First-principles data

DFT (LDA) run on GeO2 (germanium dioxide) in P63/mmc (remark: doubtful: it includes the strain energy of another functional's geometry) finished: enthalpy of formation = -1.73 eV/atom [experimental value: GeO2 (amorphous): formation enthalpy = -540 kJ/mol]
DFT (LDA) run on Ta2O5 (tantalum pentoxide) in Pmmn, (010) surface, film 6.5 angstroms in thickness (remark: doubtful: it includes the strain energy of another functional's geometry) finished: surface energy per unit area = 1.05 J/m^2
DFT (LDA) run on BaHg in Pm-3m finished: average DOS within approximately ±0.2 eV of the Fermi level = 0.666 states/eV per atom, mean carrier speed at the Fermi energy = 6.965 10⁵ m/s
DFT (LDA) run on Ge4S3Se5(100) slab in C2, film 10.2 angstroms in thickness (remark: doubtful: it includes the strain energy of another functional's geometry) finished: surface energy per unit area = 0.37 J/m^2
DFT (PBE) run on TaNbCo6 in P4/mmm, neutral Nb vacancy (V_{Nb}), supercell of 32 atoms finished: average DOS within approximately ±0.4 eV of the Fermi level = 1.053 states/eV per atom, spin polarisation near the Fermi level = -58.15 %, net magnetic moment of the simulation cell (spin only) = 18.5 Bohr magnetons, maximum spin magnetic moment on a single atom = 1.125 Bohr magnetons
GFN1-xTB (tight binding) run on SnGe6Si in P3m1, Ga incorporated on the Sn sublattice (Ga_{Sn}), on 1 of 4 sublattice sites finished: average DOS within approximately ±0.4 eV of the Fermi level = 0.123 states/eV per atom
DFT (r2SCAN) run on Ca2Pb3Sb3 in P-4m2 finished: average DOS within approximately ±0.4 eV of the Fermi level = 0.522 states/eV per atom
DFT (PBEsol) run on MnSnO3 (manganese metastannate) in R32 (remark: not the ground state) finished: maximum spin magnetic moment on a single atom = 4.399 Bohr magnetons